Simulation summary

Experiment gives unstrained WSe2 (2H, P63/mmc) a band gap of 1.2 eV (bulk, indirect). optB88-vdW gives 2H-WSe2 (P63/mmc) (-2.4% biaxial strain in the (0001) plane) a computed band gap of 1.1 eV.